Compound & Symmetry & System & Theory & Remark & Result \\
\hline
clean ruthenium (0001) surface & - & reaction [C4H9S]* + Hf(NMe2)4 → NMe2* + [C4H9S]Hf(NMe2)3 (Hf(NMe2)4 = tetrakis(dimethylamido)hafnium) at a full inhibitor layer of butanethiol (bound by BuSH → C4H9S* + ½ H2; 5.7 per nm²), 1.57 nm² cell, gas at 10 Pa & transition-state theory on r2SCAN+rVV10 & not checked against measurements; a surface atom is drawn up, over an unknown barrier; an inhibitor lifts off the surface, over an unknown barrier; from a constrained structure, not a true saddle; with estimated vibrations & base-10 logarithm of the Arrhenius A factor for reaction from the adsorbed precursor state in s⁻¹ at 250 °C 8.6; log10 of the rate constant from the adsorbed state in s⁻¹ at 250 °C -41.1 \\
C dangling bond (three Si back bonds) near the interface of SiO₂ with the polar faces of 4H-SiC & - & 0.8 Å into the 4H-SiC from interface 2, the C face, (000-1), of 4H-SiC against SiO2, total charge 0, reaction: C• + HF → C-F + H & LC-ωPBE + transition-state theory with a kT/h prefactor & one path at one site in one model; not checked against measurements & log10 of the ZPE-corrected forward rate constant in s⁻¹ at 125 °C -29.5; log10 of the ZPE-corrected forward rate constant in s⁻¹ at 400 °C -11.9; base-10 logarithm of the reverse rate constant (s⁻¹) including zero-point energy at 125 °C -1.1; base-10 logarithm of the reverse rate constant (s⁻¹) including zero-point energy at 400 °C 4.8 \\
wurtzite Al0.75Sc0.25N with Zn on 2.08% of the cation sites and Hf on 2.08% of the cation sites & - & stress-free, one quasi-random Al34Sc12HfZnN48 cell, single domain & r2SCAN+rVV10 & - & clamped-ion piezoelectric coefficient e33 -0.52 C/m2; internal-strain contribution to the piezoelectric constant e33 2.75 C/m2; clamped-ion elastic modulus C33 385 GPa \\
BN & F-43m, cubic & intrinsic Frank partial, Burgers vector 1/3⟨111⟩, line along ⟨110⟩, fault plane (111), lowest core structure found, dipole array with cores 12 Å apart & DFT-r2SCAN & not checked against measurements & min. ΔV_Voronoi/V_bulk, B core -9.2 %; most positive relative deviation of an atom's Voronoi cell volume from its bulk value at the B core 24.5 % \\